DFT results

Calculations on ZnCdHg$_2$SeTe$_3$ (space group Pmm2, #25) with M05-2X yield a calculated smallest direct gap of 3.027 eV. With r2SCAN+D3(BJ)-ATM, we obtain for CoSb2-type IrN$_2$ (-2.4% equibiaxial strain in (010)) an energy relative to the unstrained cell of 33.30 meV/atom and a mean in-plane stress, positive in tension of -25.64 GPa. Calculations on RbKZnSn (space group P21/m) (+3.6% biaxial strain in the (001) plane) with HSE06 yield a lowest optical phonon at the zone centre (negative if imaginary) of 39.62 cm⁻¹. Calculations on MnCo (space group Pmma) with r2SCAN yield a volume of 10.1 Å³ per atom. Calculations on RbPtO$_6$Cl (space group P312, #149) (uniaxially strained by +0.5% along [0001]) with PBEsol (remark: without LO-TO splitting) yield a top optical phonon of 727 cm⁻¹. With r2SCAN, we obtain for Hf$_5$ZrRh$_4$Cu$_2$ (space group I4/mmm, #139) a calculated band gap of 0.00 eV. Calculations on Hg4ZnSeTe4 (space group R3m) with N12 (remark: without LO-TO splitting) yield a top optical phonon of 176 cm⁻¹. With LDA, we obtain for Cd$_3$S$_2$Se (space group Immm, #71) (under 1.5 GPa pressure) a volume of 19.7 Å³ per atom. As measured, unstrained TaGe2 (C40, P6222) has a band gap of 0 eV (a metal, no gap). Calculations on TaGe2 (space group P6222) (+0.75% shear strain between [0001] and [1-100]) with PBEsol yield a calculated band gap of 0.00 eV. Calculations on PbCrF$_6$ (space group R$\bar{3}$m, #166) with r2SCAN yield a volume of 12.8 Å³ per atom. With r2SCAN, we obtain for rutile SnO2 (space group P42/mnm) (+1% biaxial strain in the (100) plane) an energy relative to the unstrained cell of 2.155 meV/atom and a mean in-plane stress, positive in tension of 2.852 GPa. Calculations on SrGaN (space group P4/nmm, #129) with WC yield a density of states within about 0.2 eV of the Fermi level of 0.170 states/eV per atom.